DFT results

According to RPBE, diffusion of the pair of substitutional Cl and a vacancy on Si sites along the (131) twin boundary in C54 TiSi2 (with a the shortest axis and c the longest) (remark: not checked against measurements) has an E$_{seg}$ relative to the same defect in bulk TiSi$_{2}$ (negative = bound) of -1.33 eV.